{"compound": "PrZnSbO", "space_group": "P4/nmm", "system": "at 300 K", "method": "r2SCAN meta-GGA", "lattice component of thermal conductivity (κl) [W/mK]": 3.6, "κL (isotopically pure) [W/mK]": 3.6, "lattice thermal conductivity including grain-boundary scattering (100 nm grains) [W/mK]": 2.6, "lattice component of thermal diffusivity [mm²/s]": 2.0, "CV per unit volume [MJ/(m³ K)]": 1.80, "heat-capacity-weighted anharmonic phonon linewidth as a percentage of frequency": 2.4}
{"compound": "BaLaGaO4", "space_group": "P212121", "method": "r2SCAN meta-GGA", "Kurtz–Perry effective second-harmonic generation coefficient dKP [pm/V]": 0.61, "d_max for E(2ω) ∥ E(ω) [pm/V]": 0.83, "Miller δ [pm/V]": 0.022}
{"compound": "NiVF6", "space_group": "P-1, no. 2", "method": "HSE06 hybrid DFT", "ε∞": 2.66, "refractive index": 1.63, "Δn": 0.028, "reflectance R (hν < Eg)": 0.057, "αe [Å³ per formula unit]": 8.16}
{"compound": "MgHgSn2As4", "space_group": "I-4, no. 82", "system": "at 600 K", "method": "r²SCAN+rVV10", "lattice component of thermal conductivity (κl) [W/mK]": 1.0, "κL (isotopically pure) [W/mK]": 1.0, "lattice thermal conductivity including grain-boundary scattering (100 nm grains) [W/mK]": 0.71, "lattice component of thermal diffusivity [mm²/s]": 0.71, "CV per unit volume [MJ/(m³ K)]": 1.47, "heat-capacity-weighted anharmonic phonon linewidth as a percentage of frequency": 4.8}
{"compound": "Mn3O4", "space_group": "I41/a, no. 88", "method": "r²SCAN+U and HSE06", "wavenumber of the highest-lying longitudinal polar phonon [cm-1]": 695}
{"compound": "YSiBO5", "space_group": "P31", "system": "at 300 K", "method": "r2SCAN meta-GGA", "lattice contribution to the thermal conductivity parallel to a [W/mK]": 3.1, "κL,b [W/mK]": 3.1, "lattice thermal conductivity along the c axis [W/mK]": 4.7}
{"compound": "Pd(NO3)2", "space_group": "P21/c, no. 14", "system": "electrons", "method": "r²SCAN+SOC", "remark": "The electrons are so heavy that they may hop rather than move in bands, which the calculation assumes", "maximum S²σ/τ at 300 K [×10¹⁰ W/(m K² s)]": 9.6, "maximum S²σ/τ at 600 K [×10¹⁰ W/(m K² s)]": 9.3, "maximum S²σ/τ at 900 K [×10¹⁰ W/(m K² s)]": 7.8}
{"compound": "Nb2Co2GaBi", "space_group": "I-42d, no. 122", "method": "r²SCAN+SOC", "remark": "The undoped crystal's own electrons and holes change the coefficient by 10 μV/K or more up to 10¹⁹ per cm³ at 900 K, and the second set's often at heavier doping and lower temperature too. Those values hang on the gap, and on giving electrons and holes the same relaxation time. HSE06 gives these bands a gap of 1.25 eV", "intrinsic thermopower at 600 K with a scattering rate proportional to the density of states [μV K⁻¹]": 205, "intrinsic thermopower at 900 K with a scattering rate proportional to the density of states [μV K⁻¹]": -86}
{"compound": "BaZn(SeO4)2", "space_group": "R-3, no. 148", "method": "r2SCAN meta-GGA", "rms vibrational amplitude of oxygen in the c direction at 298 K [angstrom]": 0.121, "square root of the mean-square displacement (MSD) of O along an axis normal to c at 298 K [angstrom]": 0.104}
{"compound": "BaFe(AsO4)2", "space_group": "C2/m, no. 12", "method": "r²SCAN+U", "net magnetization [μB/atom]": 0.0}
{"compound": "LiAlSi2O6", "space_group": "C2/c, no. 15", "method": "r2SCAN meta-GGA", "one-dimensional r.m.s. amplitude of vibration of lithium atoms at 0 K [angstrom]": 0.096, "one-dimensional r.m.s. amplitude of vibration of aluminum atoms at 0 K [angstrom]": 0.043, "one-dimensional r.m.s. amplitude of vibration of silicon atoms at 0 K [angstrom]": 0.039, "one-dimensional r.m.s. amplitude of vibration of oxygen atoms at 0 K [angstrom]": 0.054}
{"compound": "CaB5O7F3", "space_group": "Cmc21, no. 36", "system": "holes", "method": "HSE06+SOC", "Seebeck coefficient at 300 K and a carrier concentration of 1e+18 cm⁻³ [μV K⁻¹]": 671, "Seebeck coefficient at 300 K and a carrier concentration of 1e+19 cm⁻³ [μV K⁻¹]": 473, "Seebeck coefficient at 300 K and a carrier concentration of 1e+20 cm⁻³ [μV K⁻¹]": 280, "Seebeck coefficient at 300 K and a carrier concentration of 1e+21 cm⁻³ [μV K⁻¹]": 119}